Crystal & Space group & Case & observed & Functional & Remark & Result \\
\hline
ScSb3Se6 & P1 & neutral Sc-on-Sb antisite (site 3 of 3), 30-atom cell, from the pure elements & - & LDA & doubtful: it includes the strain energy of another functional's geometry & formation energy E$_f$ -3.52 eV \\
In$_3$Ga$_3$As$_5$Sb & No. 25 & lead-on-indium substitution (next to 4 As), 1 in 6 & - & r2SCAN+rVV10 & doubtful & substitution energy 1.37 eV \\
Zr6RuIn & R-3 & (10-10) surface, 7.0 Å film & - & HSE06 & - & WF 3.70 eV \\
TiIrCoSi & No. 216 & (110)-oriented surface, 4.2 Å film & - & r2SCAN & not the ground state & electronic density of states near the Fermi level (within about 0.2 eV) 0.612 states/eV per atom; electron spin polarization in an energy window around E$_F$ 16.32 %; largest local magnetic moment (spin contribution) 1.254 Bohr magnetons \\
HfTe$_2$Cl$_2$ & No. 12 & (001)-oriented surface, 12.9 Å film & - & r2SCAN & - & valence band maximum below the vacuum level 5.26 eV \\
KF & Pm-3m & (110) surface, 11.2 Å film & bulk KF (rocksalt, Fm-3m): band gap 10.7 eV & HSE06 & - & calculated E$_{gap}$ 6.24 eV \\
Ba$_5$P$_4$ & No. 64 & silicon-on-phosphorus substitution (next to 1 P), 1 in 16 & - & r2SCAN & - & calculated widest gap in the density of states around E$_F$ 0.503 eV; calculated occupied-unoccupied gap 0.420 eV \\
In3GaAl4Sb7As & Pm & - & - & r2SCAN50 & - & calculated E$_{gap}$ 2.78 eV \\
MoInO4 & Cmmm & - & - & r2SCAN & doubtful & conduction-band effective mass 1.39 m_0 \\
Pd$_2$AsTe & No. 187 & (11-20)-oriented surface, 9.9 Å film & - & HSEsol & - & WF 5.00 eV \\
HgZnSSe & Pm & (010) surface, 6.0 Å film & - & LDA & - & valence band maximum below the vacuum level 6.00 eV \\
PtAl3 & Pnma & (100) surface, 6.8 Å film & - & LDA & - & WF 4.27 eV \\
Ir2CoZn & I-4m2 & (100) surface, 5.5 Å film & - & HSE06 & - & electronic density of states near the Fermi level (within about 0.2 eV) 0.369 states/eV per atom; electron spin polarization in an energy window around E$_F$ -39.62 %; largest local magnetic moment (spin contribution) 2.268 Bohr magnetons \\
ScIrCoB$_2$ & No. 119 & neutral cobalt vacancy defect, 25-atom cell & - & r2SCAN & - & mean outward relaxation of the nearest neighbours around the defect 0.184 angstrom; maximum host-atom displacement 0.184 angstrom \\
MgRh$_3$In$_2$ & No. 65 & (010)-oriented surface, 6.7 Å film & - & PBEsol+DMFT & - & largest long-lived d-shell local moment in the paramagnetic state 0.094 Bohr magnetons; maximum instantaneous local moment of a d shell 1.116 Bohr magnetons; mass enhancement m*/m 1.165 \\
TaTi$_2$SnSe$_8$ & No. 156 & neutral selenium vacancy defect (site 2 of 8), 36-atom cell & - & r2SCAN+D3(BJ) & - & mean outward relaxation of the nearest neighbours around the defect -0.061 angstrom; maximum host-atom displacement 0.649 angstrom \\
Pt2PdNi3 & P3m1 & (11-20) surface, 8.0 Å film & - & PBEsol & - & magnetic moment per atom 0.55 μB/atom \\
MgCd$_3$Se$_4$ & No. 156 & neutral cadmium vacancy defect (site 2 of 3), 32-atom cell, from the pure elements & - & PBEsol & doubtful & formation energy E$_f$ 3.47 eV \\
lithium niobate-type MgTiO$_3$ & - & (11-20)-oriented surface, 7.6 Å film & - & HISS & - & electron affinity 3.14 eV \\
Sc$_2$Cu$_3$AgAl$_6$ & No. 187 & - & - & PBEsol & - & electronic density of states near the Fermi level (within about 0.4 eV) 0.309 states/eV per atom; mixing enthalpy with respect to P6/mmm ScCu$_2$Al$_3$ and P6/mmm ScAg$_2$Al$_3$ 7.375 meV per atom \\
AlSb & No. 136 & (001)-oriented surface, 10.9 Å film & AlSb (phase not stated): ionisation energy 5.22 eV (photothreshold) & HISS+SOC & - & valence band maximum below the vacuum level 5.31 eV \\
IrGaAl$_4$ & No. 141 & (010)-oriented surface, 8.4 Å film & - & OFR2 & doubtful: it includes the strain energy of another functional's geometry & surface formation energy 1.42 J m-2 \\
Rb$_2$AgCoCl$_6$ & No. 225 & oxygen-on-chlorine substitution, 1 in 24 & - & PBEsol & doubtful & substitution energy 0.72 eV \\
YCuO3 & Pnma & neutral O interstitial, 40-atom cell, from the pure elements & - & r2SCAN & - & formation energy E$_f$ 1.80 eV \\
SrPd$_3$P & No. 12 & neutral interstitial phosphorus, 30-atom cell, from the pure elements & - & PBEsol & - & formation energy E$_f$ 0.75 eV \\
Ba2TiS3Se & Immm & Cl substituting for Se, 1 in 5 & - & r2SCAN & doubtful & net μ$_{spin}$ per cell 0.111 Bohr magnetons; largest local magnetic moment (spin contribution) 0.028 Bohr magnetons \\
Y$_6$AsPSb$_4$ & No. 65 & - & - & r2SCAN & - & mean As–neighbor distance (6 nearest neighbors) 2.988 angstrom \\
TiTa$_4$Mo$_5$ & No. 123 & - & - & PBEsol & - & mean atomic volume 16.1 Å³ per atom \\
KAl2NbO6 & C2/c & neutral Nb vacancy, 40-atom cell & - & r2SCAN & - & net μ$_{spin}$ per cell 5 Bohr magnetons; largest local magnetic moment (spin contribution) 0.950 Bohr magnetons \\
YPtZnAl2 & I4mm & (100) surface, 12.2 Å film & - & r2SCAN+SOC & - & surface formation energy 1.54 J m-2 \\
wolframite InTaO$_4$ & - & germanium-on-indium substitution, 1 in 4 & - & r2SCAN & - & unit-cell edge length a 4.838 angstrom; cell length b 5.731 angstrom; lattice constant c 5.174 angstrom; ⟨d⟩ from the doped site to its 6 NNs 2.097 angstrom; relative variation of the volume per atom -1.211 % \\
LiLuS$_2$ & No. 141 & - & - & MACE-MPA-0 (machine-learned potential) & - & B$_0$ 55 GPa \\